Simulation summary

Crystal & Case & Functional & Remark & Result \\
\hline
ZnO (hexagonal, P63mc) with 6.25% Ge occupancy on the Zn site (2.6×10²¹ cm⁻³) & neutral dopants arranged periodically, fixed undoped r2SCAN cell, without spin-orbit interaction & TASK on r2SCAN geometries & not checked against measurements & mean energy of the Ge p level in the conduction band (above the valence band edge) 5.39 eV; bottom of the Ge p level in the conduction band (above the valence band edge) 5.17 eV; top of the Ge p level in the conduction band (above the valence band edge) 5.54 eV; filling of the Ge p level in the conduction band 0.0 %; share on Ge of the Ge p level in the conduction band 34 % \\
bare molybdenum(110) & reaction Ru(dmbd)(CO)3 → Ru(dmbd)(CO)2* + CO* (Ru(dmbd)(CO)3 = tricarbonyl(2,3-dimethylbutadiene)ruthenium), 1.12 nm² of surface per supercell & RPBE//r2SCAN+rVV10 & not checked against measurements & reaction energy (from the separated reactants to the adsorbed products, with the surface annealed) -2.37 eV \\
aqueous GeHF2-GeH3 & before any attack on the bond shown by the dash & B3LYP-D4/C-PCM & - & Ge-Ge distance (bond to the leaving group) 2.443 Å \\
bare tungsten(110) & (tert-butylimido)tris(dimethylamido)tantalum adsorbed on a full inhibitor layer of aniline (bound by aniline → C6H6N* + ½ H2; 2.0 per nm²), 1.48 nm² of surface per supercell & rev-vdW-DF2//r2SCAN+rVV10 & not checked against measurements & molecular adsorption energy (negative if bound) -0.96 eV \\
SiH2(NMe2)2 adsorbed on bare Ge(100), with buckled dimers (p(2×2)) & intact molecule, surface coverage 0.78 nm^-2 & r2SCAN+rVV10 & - & net Bader charge on the adsorbate 0.17 e; vacuum level shift on adsorption -1.37 eV \\
Si dangling bond (three Si back bonds) near the interface of HfO2/SiO2/Si(001) & 0.7 Å from the bottom SiO2/Si(001) interface (interface 4), on the Si side & HISS & one site in one model; the same calculation in HSE06 failed its lab check & effective correlation energy U (charge 0) 1.10 eV \\
(0001) surface of β-Si3N4 carrying 6.0 fluorine atoms and 6.0 NH groups per nm², following HF adsorption to a coverage of 2.7 nm⁻² & removal of one surface atom as NH3(g), periodic surface cell, 1.50 nm² in area & rev-vdW-DF2//r2SCAN+rVV10 & not checked against measurements; a rebuilt layer, which a real surface needn't reach; an upper bound & removal energy (at the easiest site found, with any ligands taken from the surface) 6.79 eV \\
gaseous WF3Cl & name: chlorotrifluorotungsten & CCSD(T)//ωB97X-D3(BJ) & not checked against measurements; a ground state's spin is unsure & vertical ionization energy 9.44 eV; adiabatic ionization energy 8.64 eV; vertical electron affinity 1.74 eV; adiabatic electron affinity 2.40 eV \\
anatase TiO2 supercell of 8 formula units with 2 Al substituting for Ti and 2 Cl for O & lowest in energy of the arrangements tried, relaxed to σij = 0, P-1 space group, ideal anatase frame with a ≤ b, one domain, fixed-strain response at 0 K & DFT (LDA) & the same calculation in r2SCAN+rVV10 missed its lab check & permittivity between fields of ±1 MV/cm (along a) 21.0; polarization induced by 1 MV/cm (along a) 1.77 μC/cm²; energy density stored at 1 MV/cm (along a) 0.88 J/cm³ \\
perovskite-type PbHfO3 & SG R3c, relaxed to stress = 0, apc ≤ bpc ≤ cpc, 1 domain, 0 K, const. strain & r2SCAN+rVV10 with PBEsol's Born charges and ε∞ & not checked against measurements; seems to include a switch that may be irreversible; the cell is polar, so this may be a frozen ferroelectric's response & permittivity between fields of ±1 MV/cm (along c) 410; polarization induced by 1 MV/cm (along c, in the stiffer sense) 6.11 μC/cm²; energy density stored at 1 MV/cm (along c, in the stiffer sense) 2.83 J/cm³; polarization induced by 1 MV/cm (along c, in the softer sense) 66.34 μC/cm²; energy density stored at 1 MV/cm (along c, in the softer sense) 6.23 J/cm³ \\
aqueous conversion of [Al(C5H9NO2)(OH)(H2O)4]²⁺ (octahedral, singlet, ligand bound by 1 carboxyl O, protonated at amine N) to [Al(C5H8NO2)(H2O)4]²⁺ (octahedral, singlet, ligand bound by 1 amine N and 1 carboxyl O) & balanced by liquid water; ligand, in any protonation state: L-prolinate & ωB97M-V/SMD//B3LYP-D4 with no outer waters & not checked against measurements & standard Gibbs energy change at 25 °C 5.3 kJ/mol \\
a-SiO2 with CH3 bonded to surface Si at 4.1 groups/nm² & C atom (in a molecule with no bond to the surface; bonded to 3 H and C; 1.5 Å above the adsorbate-free surface's top heavy atom) of intact adsorbed (3-aminopropyl)triethoxysilane, coverage 0.69 × 10¹⁴ cm⁻² & HSE06 ΔSCF on r2SCAN+rVV10 geometries & its lab check passed, but had no case like this; one small patch, and a learned potential made the glass & core-level C 1s binding energy (from the vacuum level of the adsorbate-free surface, calibrated to one measured line) 289.62 eV \\